Simulation summary

BaCaSi (Pnma), (001) face by r²SCAN → E_surf 0.62 J/m^2
anticotunnite Li₂O, (001) face by r²SCAN → E_surf 0.71 J/m^2
FeNiP (P6̄2m), (303̄2) face by r²SCAN → E_surf 1.47 J/m^2
MnAl₃N₄ (Cm), (112) face by r²SCAN (remark: may be polar) → E_surf 2.06 J/m^2
Heusler Fe₂TiAl, (111) face by r²SCAN → E_surf 2.23 J/m^2
ZnGe(NH3)2(NH)S2 (R3), (11-20) surface by r²SCAN → E_surf 0.07 J/m^2
Ba₂Tc₃O₈ (Cmmm), (001) face by r²SCAN → E_surf 1.26 J/m^2
BeV₂O₆ (C2), (201̄) face by r²SCAN → E_surf 0.44 J/m^2
K₄CdSbP (R3m), (112̄0) face by r²SCAN → E_surf 0.29 J/m^2
ZnBe₅N₄ (Pmmn), (110) face by r²SCAN (remark: perhaps lowered by a distortion) → E_surf 0.75 J/m^2
BaAgAs (P6₃/mmc), (101̄1) face by r²SCAN → E_surf 0.70 J/m^2
BiPO₄ (C2/c), (110) face by r²SCAN → E_surf 0.56 J/m^2